At the r²SCAN+rVV10 level, the etch step (*Si)(*SiH)2Si• + HF(g) → (*Si)(*SiH)2SiF + H(g) (the dangling bond taking F from HF) on Si(110):H (1 H per top Si) (simulation cell of 1.25 nm²) shows a zero-point correction to the reaction energy (from the separated reactants to the separated products) of -0.18 eV.

At the r²SCAN+rVV10 level, La,Ta-codoped polar orthorhombic Hf₀.₅Zr₀.₅O₂ (Pca2₁) with 6.25% La and 6.25% Ta on the cation sites (coherently strained (001) film, +2% biaxial, disorder represented by one Hf₁₄Zr₁₄La₂Ta₂O₆₄ quasirandom cell, single ferroelectric domain, 1-axis long, 3-axis parallel to the fluorite-referenced polarization) shows a clamped-ion piezoelectric constant e33 of 0.59 C/m², an internal-strain part of the piezoelectric constant e33 of -3.08 C/m² and a clamped-ion elastic constant C33 of 414 GPa.

At the rev-vdW-DF2 level, the band of the Ge-H stretch of GeH bonded to three Ge (one mode per cell) beside the reacting site before the step SiH3CH3(g) → SiH2CH3* + H* (at two bonded surface atoms (bare Ge and bare Ge)) on otherwise H-saturated Ge(110) surface (in-plane cell area of 1.4 nm²) shows a mean length of the stretching bonds of 1.566 Å.

According to r²SCAN+rVV10, the etch step (*N)3SiF + CF4(g) → (*N)2SiF2 + *N(CF3) (CF4 breaking the Si-N back bond) on amorphous Si₃N₄ terminated with 4.3 F atoms and 4.3 NH groups per nm² (at the silicon atom that originally has one 1.58 Å Si-F bond and 1.73, 1.77 and 1.80 Å Si-N bonds, losing the 1.73 Å bond, 1.16 nm² per cell) (remark: not checked against measurements; its edge-sharing tetrahedra may be unusually reactive; one patch of a glass that a learned potential made; one site of one small amorphous model; the surface is metastable, as it has a lower form) has a reaction energy (from the separated reactants to the product) of 0.54 eV.

According to ωB97M-V/SMD//B3LYP-D4 with 12 explicit outer waters and a learned potential's vibrations, the aqueous conversion of [Ti(C4H3O5)(OH)3]²⁻ (octahedral, singlet, ligand bound by 1 alcohol O and 2 carboxyl O) to [Ti(C4H3O5)(OH)3(H2O)]²⁻ (octahedral, singlet, ligand bound by 1 alcohol O and 1 carboxyl O) (balanced by liquid water; ligand, in any protonation state: L-malate) (remark: not checked against measurements; unsure by about 10 kJ/mol) has a standard Gibbs energy change at 25 °C of 1.0 kJ/mol.

According to HSE06 hybrid DFT, an added F atom (bonded to 1 Si at 1.92 Å and 1 In at 2.19 Å with an angle of 100°; 1.4 Å into the amorphous SiO2 from the interface) at an O vacancy with added 2 F (charge 0; 1.8 Å into the amorphous SiO2 from the interface) in a stack of amorphous SiO2 on amorphous InGaZnO4 (model 2) (remark: one small model of the interface) has an intrinsic-atomic-orbital (IAO) charge of F (ground state) of -0.53 e.

According to r²SCAN+rVV10, a free-standing (110) film of 8 cation layers cut from monoclinic (P21/c) Hf0.5Zr0.5O2 (Hf and Zr in alternate planes, with 1 × (O added as a peroxide) on each face per 38 Å² cell) (remark: not checked against measurements) has a surface stress along the cell's 5.27 Å edge (positive if tensile) of -1.40 N/m, a surface stress perpendicular to the cell's 5.27 Å edge (positive if tensile) of 2.87 N/m and a magnitude of the shear surface stress along the cell's 5.27 Å edge of 1.88 N/m.

At the r2SCAN meta-GGA level, tantalum trialuminide (I4/mmm, tetragonal) (D0₂₂, shear on (001) along [010] at 8 GPa confining pressure, other stresses relaxed, stress and strain zeroed at the hydrostatic state) shows a volume change (at 1.4% shear strain) of 0.0 %, a volume change (at 3.5% shear strain) of 0.1 %, a volume change (at 7% shear strain) of 0.4 %, a volume change (at 10.5% shear strain) of 0.9 %, a volume change (at 14% shear strain) of 1.6 % and a volume change (at 17.5% shear strain) of 2.3 %.